First-principles data

We ran mBEEF on Ag2BaS3SeSi (P21, monoclinic) (remark: doubtful: it includes the strain energy of another functional's geometry) and found that its energy relative to the Cm ordering is 0.086 meV/atom.

We ran BEEF-vdW on B4TaV3 (P-1, triclinic) (remark: doubtful: it includes the strain energy of another functional's geometry) and found that its energy relative to the Cm ordering is 2.088 meV/atom.

When S3SeSi2 (P-1, triclinic) (P-1 atomic arrangement with 50% mixed pairs) is calculated with r²SCAN+D4 (remark: doubtful: it includes the strain energy of another functional's geometry), the energy relative to the Cm ordering is -0.032 meV/atom.

We ran PET-OMAD-S (machine-learned potential) on MgS2Zn (Cc, monoclinic) and found that its energy relative to the Cm ordering is 0.055 meV/atom.

We ran M06-SX on BeSe2Zn (Cc, monoclinic) (remark: doubtful: it includes the strain energy of another functional's geometry) and found that its energy relative to the Cm ordering is -0.013 meV/atom.

We ran PET-OMat-S (machine-learned potential) on Bi2Ge2Te5 (P1, triclinic) (P1 atomic arrangement with 44% mixed pairs) and found that its energy relative to the Cm ordering is -1.874 meV/atom.

When AlIn3Se4 (Cm, monoclinic) (P1 atomic arrangement with 0% mixed pairs) is calculated with PBEsol+D3(BJ) (remark: doubtful: it includes the strain energy of another functional's geometry), the energy relative to the Cm ordering is 7.072 meV/atom.

When Mg2Rh4Si3SnY2 (P-1, triclinic) (P-1 atomic arrangement with 42% mixed pairs) is calculated with r²SCAN+SOC (remark: doubtful: it includes the strain energy of another functional's geometry), the energy relative to the Cm ordering is -5.489 meV/atom.